First-principles data

rev-vdW-DF2 run on MoPtAl2 (space group P4/mmm), -2% biaxial strain in the (001) plane (remark: without LO-TO splitting) finished: top zone-centre optical mode = 355 cm-1
PBEsol run on Ag₅InF₈ (space group C2/m) (remark: without LO-TO splitting) finished: top zone-centre optical mode = 447 cm-1
PBEsol run on BaCu2TiO3Se (space group P1) (remark: without LO-TO splitting) finished: top zone-centre optical mode = 693 cm-1
PET-OMAD-S (machine-learned potential) run on Ag4LaY (space group F-43m) (remark: without LO-TO splitting) finished: top zone-centre optical mode = 189 cm-1
PET-OMAD-S (machine-learned potential) run on CsVOBrCl3 (space group P1) (remark: without LO-TO splitting) finished: top zone-centre optical mode = 1033 cm-1
PBEsol run on K2TeBr3Cl3 (space group Cm) (remark: without LO-TO splitting) finished: top zone-centre optical mode = 257 cm-1
r2SCAN run on MgRuIn (space group Pmmm) (remark: without LO-TO splitting) finished: top zone-centre optical mode = 310 cm-1
MACE-MPA-0 (machine-learned potential) run on Sr4SnTe5 (space group I4/mmm) (remark: without LO-TO splitting) finished: top zone-centre optical mode = 134 cm-1